r²SCAN run on BaCoTe3 (space group P21/m) finished: magnetization M = 0.00 μB per atom
r2SCAN+U run on BeMnO2 (space group Pna21) finished: volume per atom = 9.6 Å3/atom